Rh3Si (space group Pnma) was studied in r²SCAN, where its ρλ along the worst axis equals 20.6 ×10⁻¹⁶ Ω m².

BaRhZn4 (space group Pmma) was studied in r²SCAN, where its orbital-resolved DOS at EF for Ba 5d (eV⁻¹ per Ba atom) equals 0.77, its orbital-resolved DOS at EF for Rh 4d (eV⁻¹ per Rh atom) equals 0.47 and its orbital-resolved DOS at EF for Zn 3d (eV⁻¹ per Zn atom) equals 0.009.

Within GW (G0W0 from r²SCAN), Zn4Se3S (space group R3m) is found to have a calculated bandgap of 2.79 eV.

TiZrHf2N (space group P4/mmm) was studied in r²SCAN, where its avg. Bader vol. (Hf) equals 20.4 Å³, its avg. Bader vol. (Zr) equals 18.4 Å³, its avg. Bader vol. (Ti) equals 17.8 Å³ and its avg. Bader vol. (N) equals 12.1 Å³.

Within r²SCAN shifted to the HSE06 gap, Ru2VTaSb2 (space group Pm) is found to have a long-wavelength refractive index of 4.29, an electronic contribution to the dielectric constant of 18.4, a 589 nm refractive index of 6.63, a long-wavelength refractive-index anisotropy of 0.030, an optical anisotropy Δn (589 nm) of 0.178 and a direct optical absorption onset E_onset at 1 μm⁻¹ of 1.72 eV.

Within r²SCAN+rVV10, C8H10FN3O5 (space group P21) is found to have a bulk modulus of 18 GPa.

Within r²SCAN, Pt7Ge2B2 (space group Cmmm) is found to have a DOS(EF) of 0.21 per eV per atom.

VUSr2O6 (space group P21/c) was studied in r²SCAN+U, where its ΔHf equals -3.25 eV atom⁻¹.